[AM05] La3PdGa3Ge2 (P-62m): N(E) within ~0.4 eV of EF = 0.446 states/eV per atom
[DFT-HSE06] MgZn7O8 (C2/m), neutral O vacancy (site 2 of 4), 48-atom cell: calculated widest DOS gap near the Fermi level EF = 1.881 eV, calculated ε(lowest unoccupied) − ε(highest occupied) = 1.881 eV
[SevenNet-0 (machine-learned potential)] HoTiGe (P4/nmm), (100) surface, 4.0 Å film: surface energy γ = 1.30 J/m2
[r²SCAN+D3(BJ)] SnTiS2Se2 (P-1): unit-cell parameter a = 3.591 Å, unit-cell parameter b = 6.362 Å, c lattice constant = 6.996 Å, density = 4.746 g/cc, average nearest-neighbor distance ⟨dNN⟩ = 2.513 Å, average bond length from Ti to its 6 closest atoms = 2.533 Å
[BLYP] Y-Pt-Zn-Ga compound Y2Pt3ZnGa4 (C222), Au substituting for Pt (4-fold site), 1 out of 9 (remark: doubtful: it includes the strain energy of another functional's geometry): substitution energy = 0.84 eV
[PET-OMAD-S (machine-learned potential)] Zr-Pt-Pd-Zn compound Zr3Pt2PdZn3 (P31m), neutral N interstitial, 27-atom cell, chemical potentials of the pure elements: ΔEf = -0.55 eV
[DFT-PBEsol] Y2Se2Te (Immm), (100) surface, 8.4 Å slab: electron affinity χ = 3.55 eV
[vdW-DF] Sc-Mn-Pt compound ScMnPt2 (I4/mmm), (100) surface, 6.1 Å slab: electron work function = 3.69 eV
[DFT-HSE06] Y3AsTe2 (P-3m1): N(E) within ~0.4 eV of EF = 0.423 states/eV per atom
[GAM] Sr-Zn compound SrZn3 (C2/m): N(E) within ~0.4 eV of EF = 0.506 states/eV per atom
[DFT-PBEsol] TaNbN (tantalum niobium nitride) (P-3m1), neutral native Nb interstitial, 24-atom simulation cell: N(E) within ~0.4 eV of EF = 0.482 states/eV per atom
[DFT-r2SCAN] Au-Ag-In-Sn compound Au7AgIn6Sn2 (Pmm2): N(E) within ~0.4 eV of EF = 0.314 states/eV per atom
[DFT-r2SCAN] Rh4NiSi2 (R-3m) (remark: doubtful: a missing or small moment may come from starting with too little spin, or none): formation energy from the elements = -0.62 eV/atom
[DFT-r2SCAN] Fe-Pt-Au compound Fe2Pt9Au (P4/mmm), Al substituting for Pt (site 3 of 4), 1 out of 36: unit-cell parameter a = 3.920 Å, c lattice constant = 11.73 Å, average bond length at the dopant site (12 nearest neighbors) = 2.713 Å, per-atom volume change ΔV/V0 = -0.190 %
[DFT-PBEsol] Hg3Zn3Se2S2Te2 (Cm): mixing energy relative to Hg3Zn3Se4Te2 and Hg3Zn3S4Te2 in the Cm structure = -6.498 meV per atom
[DFT-HSE06] CaSn2S3 (calcium tin sulfide) (I4/mmm), Al substituting for Sn, 1 out of 10: calculated widest DOS gap near the Fermi level EF = 0.423 eV, calculated ε(lowest unoccupied) − ε(highest occupied) = 0.000 eV
[DFT-PBEsol] ordered TaW0.8Mo0.2 (P4/mmm), (101) surface, 12.6 Å slab: surface energy γ = 3.70 J/m2
[DFT-r2SCAN] Fe-Pt compound Fe3Pt (Pm-3n), W substituting for Fe, 1 out of 24: unit-cell parameter a = 4.736 Å, average bond length at the dopant site (14 nearest neighbors) = 2.769 Å, per-atom volume change ΔV/V0 = 0.808 %
[DFT-r2SCAN] Sc-Cu-Ag-Al compound Sc2CuAg3Al6 (P-6m2): volume per atom = 17.3 Å³/atom
[DFT-PBEsol] HfZrCTe (P6_3mc), neutral native C interstitial, 32-atom simulation cell: N(E) within ~0.4 eV of EF = 0.286 states/eV per atom
[r²SCAN+D3(BJ)-ATM] scheelite-type ScVO4 (I41/a), Nb substituting for Sc, 1 in 8: substitution energy = 2.71 eV
[WC] chalcopyrite AgAlS2, Re substituting for Ag, 1 out of 8 (remark: doubtful: it includes the strain energy of another functional's geometry): substitution energy = 4.48 eV
[HSE06+D3(BJ)] Hf2VSnS8 (hafnium vanadium tin sulfide) (P2/m), neutral vacant Hf site, 36-atom cell, chemical potentials of the pure elements (remark: doubtful: it includes the strain energy of another functional's geometry): ΔEf = 10.09 eV
[rVV10] TaW2S6 (tantalum tungsten sulfide) (Cm), P substituting for S (site 1 of 6), 1 out of 30: substitution energy = 1.81 eV